BEEF-vdW on rescaled rev-vdW-DF2 geometries predicts that subsurface B interstitial in Ru(10$\bar{1}$1) (B in its lowest-energy position at 2.15–4.3 Å depth, 1.5 atoms nm⁻²) (remark: the same calculation in rev-vdW-DF2 missed its lab check on pure metals) has an absorption energy (B taken from gaseous BH3 minus 3/2 H2, negative if exothermic) of -0.13 eV and an energy relative to B on the surface of 1.82 eV.

rev-vdW-DF2 gives subsurface interstitial S under the Si-terminated C49-TiSi$_2$(021) surface (axes a < c < b, 1.2 S atoms/nm², most stable site 2.37 to 4.73 Å deep) (remark: this method missed its lab check on pure metals; the real surface would probably be partly covered by its own adatoms; metastable, as a structure with a displaced host atom lies over 1 eV lower) an absorption energy (S taken from gaseous H2S minus H2, negative if exothermic) of 4.32 eV and an energy relative to S on the surface of 6.32 eV.

BEEF-vdW on rescaled rev-vdW-DF2 geometries gives P at a subsurface interstitial site of Si-terminated TaSi$_2$(10$\bar{1}$2) (1.0 × 10¹⁴ P atoms/cm², most stable position down to a depth of 2.15 Å) (remark: the same calculation in rev-vdW-DF2 missed its lab check on pure metals; a host atom moved far off its site; metastable, as a structure with a displaced host atom lies over 1 eV lower) an absorption energy (P taken from gaseous PH3 minus 3/2 H2, negative if exothermic) of 2.78 eV and an energy relative to P on the surface of 4.15 eV.

rev-vdW-DF2 gives interstitial C in the subsurface of Si/Ti-terminated TiSi(210) (axes b < c < a, 1.0 C atoms/nm², most stable site up to 2.15 Å deep) (remark: this method missed its lab check on pure metals; a host atom moved far off its site) an absorption energy (C taken from gaseous CH4 minus 2 H2, negative if exothermic) of 1.78 eV and an energy relative to C on the surface of -0.36 eV.

rev-vdW-DF2 predicts that interstitial O in the subsurface of Co/Si-terminated CoSi$_2$(110) (O in its lowest-energy position at 2.15–4.3 Å depth, 1.2 atoms nm⁻²) (remark: this method missed its lab check on pure metals) has an absorption energy (O taken from gaseous H2O minus H2, negative if exothermic) of 1.16 eV and an energy relative to O on the surface of 2.41 eV.

rev-vdW-DF2 predicts that subsurface H interstitial in W(100) (1.2 × 10¹⁴ H atoms/cm², most stable position down to a depth of 2.15 Å) (remark: this method missed its lab check on pure metals) has an absorption energy (H taken from gaseous ½ H2, negative if exothermic) of 0.76 eV and an energy relative to H on the surface of 1.65 eV.

RPBE on rescaled rev-vdW-DF2 geometries gives subsurface S_i at the Si-terminated MnP-type RhSi(011) surface (lattice setting b < a < c, 1.3 × 10¹⁴ S atoms/cm², most stable site at depth ≤ 2.15 Å) (remark: the same calculation in rev-vdW-DF2 missed its lab check on pure metals; metastable, as a structure with a displaced host atom lies over 1 eV lower) an absorption energy (S taken from gaseous H2S minus H2, negative if exothermic) of 3.18 eV and an energy relative to S on the surface of 3.69 eV.

r2SCAN+rVV10 on rescaled rev-vdW-DF2 geometries predicts that subsurface B interstitial in Rh(100) (1.7 × 10¹⁴ B atoms/cm², most stable position down to a depth of 2.15 Å) (remark: the same calculation in rev-vdW-DF2 missed its lab check on pure metals) has an absorption energy (B taken from gaseous BH3 minus 3/2 H2, negative if exothermic) of -1.25 eV and an energy relative to B on the surface of 1.22 eV.

rev-vdW-DF2 predicts that subsurface B interstitial in Nb(110) (1.6 × 10¹⁴ B atoms/cm², most stable position down to a depth of 2.15 Å) (remark: this method missed its lab check on pure metals) has an absorption energy (B taken from gaseous BH3 minus 3/2 H2, negative if exothermic) of -1.14 eV and an energy relative to B on the surface of -0.31 eV.

rev-vdW-DF2 predicts that B at a subsurface interstitial site of Si-terminated NiSi$_2$(111) (B in its lowest-energy position at 2.58–5.16 Å depth, 2.0 atoms nm⁻²) (remark: this method missed its lab check on pure metals) has an absorption energy (B taken from gaseous BH3 minus 3/2 H2, negative if exothermic) of 1.99 eV and an energy relative to B on the surface of 1.16 eV.

BEEF-vdW on rescaled rev-vdW-DF2 geometries gives interstitial Cl in the subsurface of Al/Ru-terminated RuAl(110) (Cl in its lowest-energy position at 2.15–4.3 Å depth, 1.3 atoms nm⁻²) (remark: the same calculation in rev-vdW-DF2 missed its lab check on pure metals; metastable, as a structure with a displaced host atom lies lower) an absorption energy (Cl taken from gaseous HCl minus ½ H2, negative if exothermic) of 5.14 eV and an energy relative to Cl on the surface of 6.38 eV.

rev-vdW-DF2 gives subsurface H interstitial in Cu(100) (H in its lowest-energy position at 2.15–4.3 Å depth, 1.7 atoms nm⁻²) an absorption energy (H taken from gaseous ½ H2, negative if exothermic) of 0.44 eV.

BEEF-vdW on rescaled rev-vdW-DF2 geometries gives P at a subsurface interstitial site of Si-terminated IrSi(011) (b<a<c axes, P at 1.3 atoms per nm², lowest-energy site in the 2.15–4.3 Å depth range) (remark: the same calculation in rev-vdW-DF2 missed its lab check on pure metals; a whole plane shifted sideways, so it may depend on the slab's size) an absorption energy (P taken from gaseous PH3 minus 3/2 H2, negative if exothermic) of 2.09 eV and an energy relative to P on the surface of 2.79 eV.

r2SCAN+rVV10 on rescaled rev-vdW-DF2 geometries predicts that Cl at a subsurface interstitial site of Al-terminated NiAl(100) (Cl in its lowest-energy position at 2.15–4.3 Å depth, 1.5 atoms nm⁻²) (remark: the same calculation in rev-vdW-DF2 missed its lab check on pure metals; the clean slab may be magnetic; a host atom moved far off its site; metastable, as a structure with a displaced host atom lies over 1 eV lower) has an absorption energy (Cl taken from gaseous HCl minus ½ H2, negative if exothermic) of 6.02 eV.